First-principles data

Within LDA, SnTi₂In₃O₆ (No. 12) (remark: doubtful: it includes the strain energy of another functional's geometry) is found to have a mixing energy relative to InSnO₂ and InTiO₂ in the R3̄m structure of -58.44 meV/atom.